DFT (r2SCAN) gives L12 Rh3V (+0.8% biaxial strain in the (001) plane) a mean Fermi velocity of 5.033 10⁵ m/s, an energy relative to the unstrained cell of 2.359 meV/atom and a mean in-plane stress, positive in tension of 3.562 GPa. hybrid DFT (HSE06) gives AsSe2 (P-3m1, No. 164) (remark: doubtful) a mean Fermi velocity of 8.706 10⁵ m/s. hybrid DFT (HSE06) gives Ga2TaZn (P4/mmm, No. 123) (remark: doubtful) a mean Fermi velocity of 6.495 10⁵ m/s. DFT-PBEsol predicts that Co2InU (Fm-3m, No. 225) has a mean Fermi velocity of 2.114 10⁵ m/s and a spin polarisation near the Fermi level of 29.92 %.